formula	symmetry	method	net moment [μB per atom]
Pd2Ta5Mo2N6	R3m	r2SCAN+rVV10	0.00